When hexagonal pentatantalum trisilicide in P63/mcm (+2% biaxial strain in the (0001) plane) is calculated with DFT (PBE), the cell parameter a is 7.676 Å, the unit-cell edge length c is 5.220 Å, the density is 12.33 g cm⁻³, the average distance from each atom to its closest neighbor is 2.639 Å, the shortest Si nearest-neighbour distance is 2.649 Å and the longest center-to-vertex distance in the Si coordination polyhedron is 3.076 Å. When unstrained Ta5Si3 (hexagonal, P63/mcm) is measured, a = 7.474, c = 5.225 Å and the density is 13.06 g/cm³ (theoretical density).

When ScAlTe2H2 in Pmm2 is calculated with DFT (PBEsol), the cell parameter a is 3.404 Å, the lattice constant b is 3.932 Å, the unit-cell edge length c is 7.521 Å, the density is 5.430 g cm⁻³, the average distance from each atom to its closest neighbor is 2.226 Å and the shortest H nearest-neighbour distance is 1.821 Å.

When SiSn in P-3m1 is calculated with DFT (PBE), the cell parameter a is 4.256 Å, the unit-cell edge length c is 21.31 Å, the density is 4.374 g cm⁻³, the average distance from each atom to its closest neighbor is 2.573 Å and the shortest interatomic distance involving Sn is 2.615 Å.

We ran PBE+D3(BJ) on Sb2SSeTe in R3m and found that its cell parameter a is 4.059 Å, its unit-cell edge length c is 28.20 Å, its density is 5.970 g cm⁻³, its average distance from each atom to its closest neighbor is 2.856 Å, its shortest S nearest-neighbour distance is 2.712 Å and its longest center-to-vertex distance in the S coordination polyhedron is 2.712 Å.